Crystal	Symmetry	Case	Functional	Remark	Result
Sr2GeF8	C2/m	conduction-band electrons	HSE06 with spin–orbit coupling	-	Seebeck coefficient at 900 K (doping 1e+18 per cm³) -583 μV/K; Seebeck coefficient at 900 K (doping 1e+19 per cm³) -386 μV/K; Seebeck coefficient at 900 K (doping 1e+20 per cm³) -197 μV/K; Seebeck coefficient at 900 K (doping 1e+21 per cm³) -62 μV/K
SnV3O9	Cc	-	r2SCAN+U and HSE06	-	elastic constant (C11) 63.8 GPa; elastic constant (C12) 29.3 GPa; elastic constant (C13) 12.2 GPa; elastic constant (C22) 91.8 GPa; elastic constant (C23) 34.9 GPa; elastic constant (C33) 67.9 GPa
AlAsS3	C2/m	-	r2SCAN with spin–orbit coupling	The undoped crystal's own electrons and holes change the coefficient by 10 μV/K or more up to 10¹⁸ per cm³ at 900 K, and the second set's often at heavier doping and lower temperature too. Those values hang on the gap, and on giving electrons and holes the same relaxation time. r2SCAN usually makes a gap too narrow. HSE06 gives these bands a gap of 1.98 eV	undoped conductivity over relaxation time (900 K) 0.0041 ×10¹⁸ per Ω m s
sylvite (muriate of potash)	-	-	r2SCAN+rVV10	-	rms displacement along one axis at 0 K (K) 0.065 Å; rms displacement along one axis at 0 K (Cl) 0.066 Å
DyAuGe	P6_3mc	-	r2SCAN with spin–orbit coupling	The undoped crystal's own electrons and holes change the coefficient by 10 μV/K or more up to 10²⁰ per cm³ at 300 K, up to 10²⁰ at 600 K and up to 10²⁰ at 900 K, and the second set's often at heavier doping and lower temperature too. Those values, of which some even have their sign reversed, hang on the overlap, and on giving electrons and holes the same relaxation time. r2SCAN can close a real gap. In the DFT code and without spin-orbit coupling, HSE06 gives these bands no gap	undoped carriers of each sign (300 K) 1.6e+20 per cm³; undoped carriers of each sign (600 K) 2.2e+20 per cm³; undoped carriers of each sign (900 K) 3.1e+20 per cm³
SrCaCdP2	Cmc2_1	calculated at 300 K	r2SCAN+rVV10	-	median free path (heat carriers) 50 nm; median speed (heat carriers) 2.6 km/s; median lifetime (heat carriers) 15 ps
BiMgF5	C2/c	-	r2SCAN	has imaginary modes	most imaginary phonon frequency -14 cm-1; highest phonon frequency 619 cm-1; highest longitudinal phonon frequency at gamma 616 cm-1
delafossite AgAlO2	R-3m	electrons	r2SCAN with spin–orbit coupling	-	Seebeck coefficient at 600 K (doping 1e+18 per cm³) -533 μV/K; Seebeck coefficient at 600 K (doping 1e+19 per cm³) -337 μV/K; Seebeck coefficient at 600 K (doping 1e+20 per cm³) -157 μV/K; Seebeck coefficient at 600 K (doping 1e+21 per cm³) -49 μV/K
Sr8PtSi2O14	C2	-	r2SCAN	-	refractive indices for light polarised (along b) 1.844; refractive indices for light polarised (at θ = 51° from z and φ = 180° from x) 1.874; refractive indices for light polarised (at θ = 39° from z and φ = 0° from x) 1.887
NaSnP	P6_3mc	calculated at 600 K	r2SCAN+rVV10	-	median speed (heat carriers along the best direction) 1.6 km/s; median lifetime (heat carriers along the best direction) 5.3 ps
Mg2ZrO4	C2/m	-	r2SCAN	-	electronic permittivity 3.29; ionic permittivity 11.1; refractive index 1.81; birefringence 0.203; reflectance below the gap 0.084; electronic polarisability 9.33 Å³ per formula unit
Zn2TiF8	C2/m	hole carriers	HSE06 with spin–orbit coupling	-	Seebeck coefficient at 900 K (doping 1e+18 per cm³) 854 μV/K; Seebeck coefficient at 900 K (doping 1e+19 per cm³) 655 μV/K; Seebeck coefficient at 900 K (doping 1e+20 per cm³) 457 μV/K; Seebeck coefficient at 900 K (doping 1e+21 per cm³) 257 μV/K
AgCu2VSe4	P-42m	-	r2SCAN	-	isochoric specific heat at 298 K 0.311 J/(g K)
HoHO	F-43m	-	r2SCAN	-	strongest infrared line 336 cm-1; strongest infrared line's intensity 2280 km/mol; total infrared intensity 4316 km/mol; highest polar longitudinal frequency 1231 cm-1
ScTaIr2Sb2	Pmn2_1	conduction-band electrons	r2SCAN with spin–orbit coupling	The undoped crystal's own electrons and holes change the coefficient by 10 μV/K or more up to 10¹⁹ per cm³ at 900 K, and the second set's often at heavier doping and lower temperature too. Those values hang on the gap, and on giving electrons and holes the same relaxation time. HSE06 gives these bands a gap of 1.12 eV	Seebeck coefficient at 600 K (doping 1e+18 per cm³) -540 μV/K; Seebeck coefficient at 600 K (doping 1e+19 per cm³) -348 μV/K; Seebeck coefficient at 600 K (doping 1e+20 per cm³) -176 μV/K; Seebeck coefficient at 600 K (doping 1e+21 per cm³) -64 μV/K
ordered Mg0.5Cd0.5Se0.5S0.5	P3m1	-	r2SCAN+rVV10 and r2SCAN	-	largest shear thickness coupling k2 6.1 %; largest clamped film e31f 0.43 C/m²; largest harvesting figure 2.6 GPa
MnGa4O8	C2/m	calculated at 300 K	r2SCAN+U	-	frequency below which heat is carried in 100 nm grains (50%) 119 cm-1; frequency below which heat is carried in 100 nm grains (90%) 273 cm-1
CaWON2	P1	-	r2SCAN with spin–orbit coupling	The undoped crystal's own electrons and holes change the coefficient by 10 μV/K or more up to 10¹⁸ per cm³ at 900 K, and the second set's often at heavier doping and lower temperature too. Those values hang on the gap, and on giving electrons and holes the same relaxation time. r2SCAN usually makes a gap too narrow. HSE06 gives these bands a gap of 1.62 eV	undoped conductivity over relaxation time (best conducting, 600 K) 0.00054 ×10¹⁸ per Ω m s; undoped conductivity over relaxation time (best conducting, 900 K) 0.029 ×10¹⁸ per Ω m s; undoped conductivity over relaxation time (second, 600 K) 0.00031 ×10¹⁸ per Ω m s; undoped conductivity over relaxation time (second, 900 K) 0.015 ×10¹⁸ per Ω m s; undoped conductivity over relaxation time (third, 600 K) 0.00021 ×10¹⁸ per Ω m s; undoped conductivity over relaxation time (third, 900 K) 0.011 ×10¹⁸ per Ω m s
Bi2Cu2O2TeS	P4mm	-	HSE06 with spin–orbit coupling	-	undoped Seebeck coefficient (300 K) 39 μV/K; undoped Seebeck coefficient (600 K) 31 μV/K; undoped Seebeck coefficient (900 K) 17 μV/K
Be3Mn4Si3O12Se	P-43n	-	r2SCAN+U and HSE06	-	largest shear thickness coupling k2 1.1 %; largest clamped film e31f 0.21 C/m²; largest harvesting figure 0.76 GPa
CrVS4	P-6m2	at 600 K	r2SCAN+rVV10	-	frequency below which heat is carried (50%) 105 cm-1; frequency below which heat is carried (90%) 197 cm-1
calcium zinc oxysulfide (CaZnOS)	P6_3mc	-	r2SCAN	-	strongest infrared line 364 cm-1; strongest infrared line's intensity 707 km/mol; total infrared intensity 2010 km/mol; highest polar longitudinal frequency 619 cm-1
Cu4ZrTe4	I-42m	calculated at 600 K	r2SCAN+rVV10	-	lattice thermal conductivity 1.7 W/(m K); isotopically pure lattice thermal conductivity 1.7 W/(m K); lattice thermal conductivity in 100 nm grains 1.2 W/(m K); lattice thermal diffusivity 0.98 mm²/s; isochoric heat capacity 1.68 MJ/(m³ K); heat capacity weighted anharmonic linewidth percent of frequency 6.8
BaSnS2	Pm	-	r2SCAN+rVV10	-	spontaneous polarisation 58.4 μC/cm²; switching barrier upper bound 143 meV/atom; polar well depth upper bound 143 meV/atom; ideal switching field upper bound 28.3 MV/cm; non-polar reference's energy above the crystal 143 meV/atom
BaBi2O5	Cmcm	hole carriers	HSE06 with spin–orbit coupling	-	Seebeck coefficient at 300 K (doping 1e+18 per cm³) -5 μV/K; Seebeck coefficient at 300 K (doping 1e+19 per cm³) 29 μV/K; Seebeck coefficient at 300 K (doping 1e+20 per cm³) 101 μV/K; Seebeck coefficient at 300 K (doping 1e+21 per cm³) 42 μV/K
Ba2ZnP2	Cmc2_1	-	r2SCAN+rVV10 and r2SCAN	-	elastic constant (C44) 21.3 GPa; elastic constant (C55) 27.5 GPa; elastic constant (C66) 34.4 GPa
spinel zinc indate	-	conduction-band electrons	r2SCAN with spin–orbit coupling	-	Seebeck coefficient at 600 K (doping 1e+18 per cm³) -388 μV/K; Seebeck coefficient at 600 K (doping 1e+19 per cm³) -200 μV/K; Seebeck coefficient at 600 K (doping 1e+20 per cm³) -64 μV/K
S4I2O15	P1	-	r2SCAN+rVV10 and r2SCAN	signs depend on the cell's orientation	piezoelectric stress coefficient (e21) 0.05 C/m²; piezoelectric stress coefficient (e22) 0.02 C/m²; piezoelectric stress coefficient (e23) -0.03 C/m²; piezoelectric stress coefficient (e24) 0.04 C/m²; piezoelectric stress coefficient (e25) -0.07 C/m²; piezoelectric stress coefficient (e26) -0.07 C/m²
MnTi2GeO6	R3	-	r2SCAN+U	-	volume 11.7 Å³ per atom
AgRhSe2	R-3m	conduction-band electrons	r2SCAN with spin–orbit coupling	The undoped crystal's own electrons and holes change the coefficient by 10 μV/K or more up to 10¹⁹ per cm³ at 600 K and up to 10²⁰ at 900 K, and the second set's often at heavier doping and lower temperature too. Those values hang on the gap, and on giving electrons and holes the same relaxation time. r2SCAN usually makes a gap too narrow. HSE06 gives these bands a gap of 0.70 eV	Seebeck coefficient at 600 K (doping 1e+18 per cm³) -301 μV/K; Seebeck coefficient at 600 K (doping 1e+19 per cm³) -320 μV/K; Seebeck coefficient at 600 K (doping 1e+20 per cm³) -184 μV/K; Seebeck coefficient at 600 K (doping 1e+21 per cm³) -63 μV/K
CuAsO3	R-3	hole carriers	r2SCAN with spin–orbit coupling	The undoped crystal's own electrons and holes change the coefficient by 10 μV/K or more up to 10²¹ per cm³ at 300 K, up to 10²¹ at 600 K and up to 10²¹ at 900 K, and the second set's often at heavier doping and lower temperature too. Those values, of which some even have their sign reversed, hang on the overlap, and on giving electrons and holes the same relaxation time. r2SCAN can close a real gap. HSE06 gives these bands a gap of 0.80 eV; The holes are so heavy that they may hop rather than move in bands, which the calculation assumes	highest power factor over relaxation time (300 K) 0.46 ×10¹⁰ W/(m K² s)
Ba3CoScO6	R-3c	calculated at 300 K	r2SCAN+U	-	median speed (heat carriers along the best direction) 2.8 km/s; median lifetime (heat carriers along the best direction) 2.8 ps